Calculated properties

Calculations on thermal ALD of Ir on Ir(211) from Ir(CH2CHCH2)(CO)3, then CH3OH (doses: 10 Pa for 2 s then 100 Pa for 10 s, with 5 s purges) with a mean-field microkinetic model on RPBE//rev-vdW-DF2 (worse than guessing on published processes) (remark: this model missed its lab check; every site acts as a step edge in the model; the precursor already loosens a ligand as it lands; the model has no sink for the precursor's carbon, so any that stays limits growth; no growth of Ir, with solid C favoured; that may be false, as this functional puts deposition too far uphill; not yet steady) yield a net Ir growth per cycle (200 °C) of 0.078 atoms/nm².